[r2SCAN+rVV10//rev-vdW-DF2] surface reaction BH(ads) → B(ads) + H(ads) on Rh(111) (remark: not checked against measurements; the slab's lower magnetic state isn't used): surface reaction energy ΔE, each adsorbate in its own cell = 0.03 eV